1. reaction Ti(cyclo[CCHCHCHCH])Cl3* → TiCl3* + cyclo[CCHCHCHCH]* on Al-terminated γ-TiAl(110): rev-vdW-DF2 (remark: this method puts whole depositions too far uphill) reaction energy for separately adsorbed reactants and products 0.41 eV
2. tBuNH2 adsorbed on bare Cu(111), coverage 1.14 per nm², intact: rev-vdW-DF2 shortest N_ads–Cu_surf bond distance 2.13 angstrom
3. SiH3N(C(CH3)(NCH3))(CH3)_ad → Me-amd_ad + SiH3_ad at the Si-terminated (011) surface of MnP-structured RhSi (b < a < c), Me-amd: N,N'-dimethylacetamidinate: optB88-vdW//rev-vdW-DF2 (remark: not checked against measurements) reaction energy for separately adsorbed reactants and products -1.02 eV
4. gaseous ReOF5⁺, doublet, cation of: pentafluorooxorhenium: ωB97X-D3(BJ) maximum F-Re-O angle 180 deg
5. gas-phase dissociative ionization e⁻ + In(CH2tBu)Cl2 → In(CH2tBu)Cl + Cl⁺ + 2 e⁻: B2GP-PLYP-D3(BJ)//ωB97X-D3(BJ) (remark: not checked against measurements) thermochemical onset at 0 K 16.78 eV
6. α-cristobalite SiO2(101) with 4.9 single silanols per nm², then modified (added HCl: 0.6 per nm²), recoil ejection of Cl from the surface, kick along the outward normal to the Cl atom, which has 1 Cl-Si bond to the surface and lies 1.59 Å below the highest atom, 1.63 nm² cell at 0 K, one trajectory after a recoil of 6.793 eV: r2SCAN molecular dynamics m(Cl) within the atomic spheres at t = 101.79 fs 0.44 Bohr magnetons
7. gas-phase dissociative ionization e⁻ + SMe → CH3⁺ + S + 2 e⁻, parent molecule: methanethiyl radical: ωB97M-V//ωB97X-D3(BJ) (remark: not checked against measurements) thermochemical onset at 0 K 12.92 eV
8. the reaction SiF2I* → SiFI* + F* on Ni/Si-terminated NiSi(010) (axes b < a < c): rev-vdW-DF2 breaking Si-F bond distance at the TS 2.16 angstrom, rigid-slab imaginary frequency at the first-order saddle point, given as a positive number 77 cm^-1, net adsorbate charge at the transition state from Bader analysis -0.54 e, ΔZPE‡ (forward) -0.04 eV
9. beta-Si3N4, Hf–Mg complex (HfSi–MgSi), charge -2, C1 but nearly Cs symmetry: r2SCAN meta-GGA average distance between the defect Mg atom and 4 neighboring N atoms 1.932 angstrom, total spin magnetic moment 0 Bohr magnetons
10. amorphous In-Ga-Zn-O (In:Ga:Zn = 2:1:1), Zn atom (bonded to 4 O; 2.53 Å from the defect) at interstitial H (charge -1; as a hydroxyl; nearest metals Zn at 2.5 Å, Ga at 2.8 Å, In at 2.8 Å, In at 3.0 Å and In at 3.0 Å): HSE06 on r2SCAN geometries (remark: such values missed their lab check; a learned potential made the glass; it may ionize in a larger cell; metals trap two of the electrons, and in HSE06 such forms are almost never as stable as charge +1) ⁶⁷Zn NQCC (C_Q) 35.1 MHz
11. substitutional Zr_Hf defect at the (100) 180° domain wall of Pca2_1 Hf0.5Zr0.5O2, with the tetragonal pattern kept and the polar layers in register, cations ordered in planes that alternate along c, charge 0, defect at (0, 0, 0) of the non-polar parent's cell, one defect per 51 Å² of wall, wall moving with oxygen staying in its cation tetrahedron: LDA on r2SCAN+rVV10 geometries (remark: not checked against measurements; the fixed cell favours places midway through a step; depends on the cell's width) energy barrier for the DW to step through the point defect, easy direction of motion 0.240 eV, activation energy of the single wall step that crosses the defect, taken in the harder direction 0.240 eV, overall energy barrier for the domain wall to pass the defect, easier direction 0.300 eV, overall DW propagation barrier across the defect site (harder direction) 0.302 eV
12. low-density a-InGaZnO4 model with ρ = 5.53 g·cm⁻³, O atom (bonded to 1 In, 1 Ga and 1 Zn; to 1 In, 1 Ga and 2 Zn without the defect; 1.81 Å from the defect) at interstitial H (charge -1; as a hydroxyl; nearest metals Zn at 2.3 Å, In at 2.6 Å, Zn at 2.9 Å, In at 2.9 Å and Ga at 2.9 Å): r2SCAN meta-GGA (remark: such values missed their lab check; a learned potential made the glass; metals trap two of the electrons, and in HSE06 such forms are almost never as stable as charge +1) ¹⁷O QCC (C_Q) -3.91 MHz, quadrupolar asymmetry parameter ηQ 0.53